Computed values

Q: What does DFT (PBE) give for MgHfCo4 (space group No. 216) (no spin)?
A: The E_f is -0.2 eV atom⁻¹.

Q: What does DFT (PBE) give for AgBaYS3 (space group No. 63)?
A: The E_f is -1.7 eV atom⁻¹.

Task: estimate the r²SCAN+rVV10 result for Ta3BN (space group Pnma) (no spin).
Answer: E_f -1.0 eV atom⁻¹

Task: estimate the DFT (r2SCAN) result for CaPdCd2 (space group No. 63).
Answer: E_f -0.5 eV atom⁻¹

Task: estimate the DFT (r2SCAN) result for NaVI3 (space group R-3).
Answer: E_f -1.1 eV atom⁻¹

Task: estimate the DFT (PBEsol) result for Li3B2O4F (space group No. 15).
Answer: E_f -2.5 eV atom⁻¹

Q: What does r²SCAN+U give for FeCrF7 (space group No. 74)?
A: The E_f is -2.6 eV atom⁻¹.

Q: What does r²SCAN+rVV10 give for Hg4O2BrF (space group No. 2)?
A: The E_f is -0.7 eV atom⁻¹.

Q: What does DFT (r2SCAN) give for UPdAsH (space group No. 156)?
A: The E_f is -0.7 eV atom⁻¹.

Task: estimate the r²SCAN+D4 result for Zr3Ir3BiSb2 (space group No. 156).
Answer: E_f -1.0 eV atom⁻¹

Task: estimate the DFT (PBE) result for CuFeCl4 (space group No. 112).
Answer: E_f -0.8 eV atom⁻¹

Q: What does r²SCAN+rVV10 give for Cs2SiP2 (space group No. 72)?
A: The E_f is -0.6 eV atom⁻¹.

Q: What does DFT (PBE) give for TlNiCl3 (space group No. 194)?
A: The E_f is -0.8 eV atom⁻¹.

Task: estimate the DFT (r2SCAN) result for HgCdSiTe4 (space group I-4).
Answer: E_f -0.3 eV atom⁻¹

Q: What does r²SCAN+rVV10 give for HoO(OH) (space group No. 160)?
A: The E_f is -2.8 eV atom⁻¹.

Task: estimate the DFT (PBE) result for Ta2Os5SiB (space group No. 26).
Answer: E_f -0.3 eV atom⁻¹